We ran AFQMC on cohesion (against r2SCAN) on trigonal CaAg2S2 (No. 164) and found that its cohesive energy correction ΔE_coh from AFQMC is -0.08 eV/atom.
We ran AFQMC on cohesion (against r2SCAN+rVV10) on SbSiTe3 (R-3) and found that its cohesive energy correction ΔE_coh from AFQMC is -0.09 eV/atom.